| Formula | Symmetry | Case | Method | Remark | Result |
|---|---|---|---|---|---|
| BaLa₂O₄ | No. 227 | point defect V_O | r2SCAN with HSE06 band edges | further charges may be stable | unpaired electron count at charge +2 0.00; unpaired electron count at charge +1 1; unpaired electron count at charge 0 0.00 |
| TaRu₃ | No. 187 | (10-11) slab, Ru-terminated, with Ru and Ta beneath and, on the other side, Ru-terminated, with Ta beneath | r²SCAN | - | average surface energy of the two slab faces 2.67 J/m²; half the trace of the mean surface stress tensor (tensile positive) 5.0 N/m |
| TiS₃ | No. 63 | - | r2SCAN+rVV10 | - | single-layer thickness (outermost atoms, center to center) 5.66 Å; bulk interlayer spacing 8.87 Å; shortest distance between atoms in adjacent layers 3.64 Å |
| BaTe₂F₁₀ | No. 15 | point defect La_Ba | DD-RSH-CAM | - | (+/−) CTL above the VBM 5.98 eV; (+/−) CTL below the CBM 3.09 eV |
| monoclinic ZrO₂ | - | Ca_Zr–C_O complex | HSE06 | the host may rearrange around C_O–Ca_Zr(+1) | pair binding energy for (C_O-Ca_Zr)• formed from C_O••• + Ca_Zr′′ (positive = bound) 1.84 eV |
| cubic Cu₃N | - | point defect Si_N, in equilibrium with the phases into which the crystal would decompose | r2SCAN with HSE06 band edges | - | E_form at the VBM (q = +1) 3.46 eV; E_form at the VBM (q = 0) 4.31 eV; E_form at the VBM (q = -1) 5.71 eV |
| LiWSbO₆ | No. 60 | (010) slab, terminated by 2 O, with Li beneath, from the bulk band edges | HSE06 | - | electron affinity (EA) 4.91 eV |
| Rb₃BiSe₃ | No. 198 | (100) slab, Se-terminated, with Rb beneath, from the bulk band edges | HSE06 | - | ionisation energy 4.65 eV |
| Ni₅Pt₃ | No. 65 | (001) slab, Ni₂Pt₂-terminated, with Ni₃Pt beneath | r²SCAN | - | WF 5.28 eV |
| MgO | No. 225 | point defect V_O, in the growth that favours it most | r2SCAN with HSE06 band edges | further charges may be stable | E_form at the VBM (q = +2) -5.07 eV; E_form at the VBM (q = +1) -2.49 eV; E_form at the VBM (q = 0) 1.43 eV |
| orthorhombic Ca₂Si | - | point defect Caᵢ | r2SCAN with HSE06 band edges | further charges may be stable | (2+/+) CTL above the VBM 0.68 eV; (2+/+) CTL below the CBM 0.03 eV; (+/0) CTL above the VBM 0.70 eV; (+/0) CTL below the CBM 0.01 eV |
| Ti₈ON₄ | No. 115 | (101) slab, Ti₂ON-terminated, with Ti₂N₂ beneath and, on the other side, terminated by 2 Ti, with Ti₂N beneath | r²SCAN | - | average surface energy of the two slab faces 2.29 J/m²; half the trace of the mean surface stress tensor (tensile positive) 1.6 N/m |